rhombohedral GaLaO₃, (0001) biaxial strain, ε = -0.75%; GGA-PBEsol; elastic strain energy 1.690 meV per atom; mean in-plane stress σ_∥ (positive = tensile) -2.824 GPa
Hf2Ti2S4TeSe3, sheet, -1.5% uniaxial strain along a shortest lattice vector; PET-OMAD-S (machine-learned potential); elastic strain energy 1.579 meV per atom; 2D uniaxial stress σ (positive in tension) -0.932 N/m
tetragonal TiBaO₃, under uniaxial strain of +2.4% in the [110] direction; GGA-PBEsol; elastic strain energy 5.879 meV per atom; uniaxial stress (tension positive) 6.234 GPa
Mn-Ga compound MnGa₄ in Im-3m, (001) biaxial strain, ε = -1.2%; PET-OMat-S (machine-learned potential); elastic strain energy 2.694 meV per atom; mean in-plane stress σ_∥ (positive = tensile) -2.018 GPa